Computed values

rev-vdW-DF2 gives tetragonal HfNb4N5(100) (I4/m) (14.1 Å thick film) (remark: doubtful: it includes the strain energy of another functional's geometry) a surface energy of 2.1 J/m2. r2SCAN predicts that hexagonal ZrAuIn(11-20) (P63mc) (4.6 Å thick film) has a surface energy of 1.3 J/m2. r2SCAN gives the (010) surface of RbTlO (C2/m) (11.0 Å film) a surface energy of 0.3 J/m2. PBEsol predicts that rhombohedral PtAgCu5Al(11-20) (R3m) (4.2 Å thick film) has a surface energy of 1.5 J/m2. r2SCAN gives rhombohedral La2Pd6Al(0001) (R-3m) (5.8 Å thick film) a surface energy of 1.0 J/m2. PBEsol gives the (110) surface of K3BAs2 (C2/c) (12.6 Å film) a surface energy of 0.2 J/m2. HISS gives tetragonal HfAsP(100) (P4/nmm) (10.7 Å thick film) (remark: doubtful: it includes the strain energy of another functional's geometry) a surface energy of 1.5 J/m2. BEEF-vdW gives tetragonal Ta2Nb2CrN5(110) (I4mm) (8.6 Å thick film) (remark: not the ground state; doubtful: it includes the strain energy of another functional's geometry) a surface energy of 1.2 J/m2. r2SCAN predicts that tetragonal Hf3Mn2Ag(110) (P4/mmm) (8.8 Å thick film) (remark: doubtful: it includes the strain energy of another functional's geometry) has a surface energy of 1.9 J/m2. HSE06 gives tetragonal Sc3PtNi2(101) (P4/mmm) (12.0 Å thick film) (remark: doubtful: it includes the strain energy of another functional's geometry) a surface energy of 1.7 J/m2. r2SCAN+D4 gives the (010) surface of BaAg5Ga2 (Immm) (3.8 Å film) a surface energy of 0.9 J/m2. HSE06 predicts that NiAs-type AlP(11-20) (P63/mmc) (10.7 Å thick film) (remark: doubtful: it includes the strain energy of another functional's geometry) has a surface energy of 0.9 J/m2. HSE06 predicts that orthorhombic Ta2Si(100) (Pnma) (10.1 Å thick film) (remark: doubtful: it includes the strain energy of another functional's geometry) has a surface energy of 3.5 J/m2. HSE06 predicts that orthorhombic Zr2Ni2In(110) (Cmmm) (15.0 Å thick film) (remark: doubtful: it includes the strain energy of another functional's geometry) has a surface energy of 2.0 J/m2. LDA predicts that rhombohedral MgSc2Hf(10-10) (R-3m) (3.7 Å thick film) (remark: doubtful: it includes the strain energy of another functional's geometry) has a surface energy of 1.4 J/m2. HSE06 gives tetragonal AgTaO3(101) (4.8 Å thick film) a surface energy of 0.5 J/m2. PET-OMat-S (machine-learned potential) gives orthorhombic La3Pd(110) (Cmcm) (7.3 Å thick film) a surface energy of 0.8 J/m2. PBEsol predicts that the (100) surface of Co2PtNi4 (Imm2) (5.1 Å film) has a surface energy of 2.6 J/m2. WC predicts that monoclinic Sc3Se2S2(110) (C2/m) (3.5 Å thick film) (remark: doubtful: it includes the strain energy of another functional's geometry) has a surface energy of 0.9 J/m2. BLYP gives the (110) surface of Ti4AuZn (P4/mmm) (6.4 Å film) (remark: doubtful: it includes the strain energy of another functional's geometry) a surface energy of 1.7 J/m2. HSE06 gives tetragonal Pd2In3(100) (P4/mbm) (7.3 Å thick film) (remark: doubtful: it includes the strain energy of another functional's geometry) a surface energy of 1.0 J/m2. r2SCAN gives hexagonal Be2Hf(11-20) (P6/mmm) (7.5 Å thick film) a surface energy of 2.7 J/m2. HSE06 predicts that the (110) surface of LiTl (Pm-3m) (12.1 Å film) (remark: doubtful: it includes the strain energy of another functional's geometry) has a surface energy of 0.6 J/m2. PET-OMAD-S (machine-learned potential) predicts that tetragonal CsAgCdTe2(100) (I-4m2) (6.8 Å thick film) has a surface energy of 0.3 J/m2. PET-OMat-S (machine-learned potential) gives trigonal Na2CdSTe(11-20) (P3m1) (9.1 Å thick film) a surface energy of 0.3 J/m2. When Nb (Im-3m) is measured, the mean surface energy is 2.1 J/m² (high temperature, near melting point). vdW-DF3-opt1 gives hexagonal Nb(10-10) (P63/mmc) (9.4 Å thick film) (remark: doubtful: it includes the strain energy of another functional's geometry) a surface energy of 2.3 J/m2. EAM (force field) gives rhombohedral ZrTi2Ni9(0001) (R-3m) (18.7 Å thick film) a surface energy of 1.8 J/m2. HSEsol gives hexagonal YbHgSn(11-20) (P63mc) (7.2 Å thick film) (remark: doubtful: it includes the strain energy of another functional's geometry) a surface energy of 0.9 J/m2. PBEsol gives tetragonal Cs2TiClBr5(100) (I4mm) (7.5 Å thick film) a surface energy of 0.1 J/m2. PET-OMat-S+D3(BJ) (machine-learned potential) predicts that the (010) surface of SrCuBiSe3 (P21/m) (4.1 Å film) has a surface energy of 0.6 J/m2. PBEsol predicts that rutile-type MoO2(110) (13.9 Å thick film) has a surface energy of 1.4 J/m2. r2SCAN predicts that tetragonal Cs2MoOBr5(100) (I4mm) (7.5 Å thick film) has a surface energy of 0.1 J/m2.